DFT results

Within r2SCAN meta-GGA, Sc on the Ta site (Sc_{Ta}) (4-fold site) in Ta3Si in P1 (1 in every 24 substituted) is found to have an energy of substitution of 0.09 eV. Within DFT (PBEsol), InRh2Ta2 in I4/mmm is found to have a bulk modulus K of 185 GPa. Al on the Ga site (Al_{Ga}) in Ga2Cu2Se3Te in C2 (1 in every 8 substituted) was studied in DD-RSH-CAM, where its calculated largest energy gap near the Fermi level equals 1.707 eV and its calculated HOMO-LUMO gap equals 1.707 eV. Within HSE06 hybrid DFT, Sn3Nb2Zr3 in P63/mcm is found to have a near-Fermi-level density of states (DOS, window half-width ≈ 0.4 eV) of 0.510 states/eV per atom.